Computed values

VNbO5 (P1) by HSE03 -> computed band-gap energy 2.9 eV